Simulation summary

Al at the [1-210](20-21) STGB in hcp Ru (tilt axis [1-210], boundary plane (20-21)), substituted for Ru where the boundary is most open, one solute atom per 0.72 nm² of grain boundary / r²SCAN (remark: this method missed its lab check) / E_seg relative to a substitutional site in bulk Ru (negative if bound) -0.61 eV